Computed values

Crystal & Symmetry & Case & Functional & Remark & Result \\
\hline
Hf$_{3}$Zr$_{5}$C$_{2}$N$_{2}$ & No. 5 & - & GGA-PBEsol & - & volume 16.2 Å³ per atom \\
K$_{2}$AuP & No. 63 & $\mathrm{Se_{P}}$ defect, substitution level 1/8 & GGA-PBEsol & doubtful & net spin moment of the cell 0.260 μB; largest spin moment on one atom 0.010 μB \\
In$_{4}$NPAs$_{2}$ & No. 111 & $\mathrm{V_{As}}^{0}$ defect, pure-element reservoirs, 32-atom supercell & HSE & doubtful: it includes the strain energy of another functional's geometry & formation energy 1.99 eV \\
Ti$_{5}$IrGa$_{2}$ & No. 139 & - & r²SCAN+D3(BJ) & - & density of states within about 0.2 eV of the Fermi level 0.604 states/eV per atom \\
α-PbO2-type SnO$_{2}$ & No. 60 & $\mathrm{Cu_{Sn}}$ defect, substitution level 1/16 & HSE & - & lattice constant a 4.704 Å; lattice constant b 5.725 Å; lattice constant c 5.194 Å; mean distance from the doped site to its 6 nearest neighbours 1.964 Å; change in volume per atom -1.183 % \\
Ti$_{2}$CrIr & No. 123 & $\mathrm{Ir_{Ti}}^{0}$ defect, 32-atom host supercell & r²SCAN & - & mean outward shift of the defect site's first shell of neighbours 0.015 Å; largest shift of a host atom 0.057 Å \\
Ti5MoCo4 & P4/mmm & neutral Ti vacancy (site 1 of 3), 40-atom cell & HISS & - & density of states within about 0.4 eV of the Fermi level 0.532 states/eV per atom \\
Be2SeTe & I-42d & - & r²SCAN & - & median energy of the optical transitions 6.200 eV \\
BaCuAs (001) surface & No. 198 & 16.5 Å slab & GGA-PBEsol & - & surface energy 0.69 J/m² \\
Ba$_{5}$Ga$_{5}$Si & No. 187 & $\mathrm{Si_{i}}^{0}$ defect, 33-atom host supercell & GGA-PBEsol & - & density of states within about 0.4 eV of the Fermi level 0.461 states/eV per atom \\
LaSc$_{2}$BiO$_{6}$ & No. 25 & - & HSE & - & computed widest gap near the Fermi level 4.382 eV; computed gap between filled and empty levels 4.382 eV \\
Dion–Jacobson layered perovskite Nb$_{2}$BiCsO$_{7}$ & - & neutral Nb monovacancy (V$_\text{Nb}$), 44-atom cell & HISS & doubtful & computed widest gap near the Fermi level 1.784 eV \\
Pd$_{2}$Ag$_{2}$Al & No. 139 & - & PET-OMAD-S (machine-learned potential) & - & volume 15.1 Å³ per atom \\
YPd$_{3}$AuB & No. 191 & $\mathrm{Hf_{Y}}$ defect (18-fold site), substitution level 1/6 & HSE & doubtful: it includes the strain energy of another functional's geometry & substitution energy 1.83 eV \\
HfNb$_{2}$Si$_{2}$ & - & slab model of the (100) surface, around 10 Å in thickness, indices relative to the ordered structure's axes, outermost Nb exchanged for Ti & HSE & doubtful & work function 3.95 eV \\
TiMoS2Se2 & Pm & neutral Ti-on-Mo antisite (next to 5 S and 1 Se), 24-atom cell & r²SCAN+rVV10 & - & mean outward shift of the defect site's first shell of neighbours 0.001 Å; largest shift of a host atom 0.036 Å \\